Simulation summary

Y2WO6 in I-42m; r2SCAN; shear modulus G: 40 GPa; Young's modulus: 109 GPa
Ba10GdY4Cu15O35 in Pmmm; r2SCAN; max. atomic moment: 6.88 μ_B; magnetic polarization J: 0.00 T; Fermi-level spin polarization magnitude: 0.00 %; E(lowest non-FM order) − E(FM): -246 meV per magnetic atom
Ca2VO3 in P-3m1, double counting: following, kelvin: 600; r²SCAN+DMFT at 600 K; DMFT magnetic-ion character of the band-edge states (lesser of the two edge values, 0 if there is no gap or a broad band defines it): 76 %
Na4Fe3AlO8 in P1; HSE06; calculated minimum direct energy gap: 4.75 eV